| formula | system | theory | remark | nuclear quadrupole interaction constant C_Q(¹¹⁵In) [MHz] | asymmetry η_Q of the quadrupole coupling tensor |
|---|---|---|---|---|---|
| amorphous phase of InGaZnO4 (270 K/ps quench) | In atom (with a share of the trapped electrons; neighbours O at 2.10, 2.11, 2.17 and 2.18 Å; nearest metal In at 2.86 Å; 2.38 Å from the defect) at an O vacancy holding one H (charge -1; as H on metal; the missing O was bonded to 2 In and 1 Ga; nearest metals In at 1.8 Å, Ga at 2.1 Å, In at 2.4 Å, In at 3.5 Å and Ga at 3.5 Å) | r2SCAN | such values missed their lab check, which had only other elements; a learned potential made the glass; it may ionize in a larger cell; metals trap two of the electrons, and in HSE06 such forms are almost never as stable as charge +1 | 179 | 0.32 |